| Formula | Space group | Theory | Average distance from the Zr site to its 6 nearest neighbors [angstrom] |
|---|---|---|---|
| TaZrPt2Te8 | P2/m | PBEsol | 2.873 |
| ZrGe2SiO8 | C2/m | PBEsol | 2.068 |